DFT results

crystal & space group & functional & formation energy from the elements [eV/atom] \\
\hline
NaAsF6 & R-3 & DFT-r2SCAN & -2.5 \\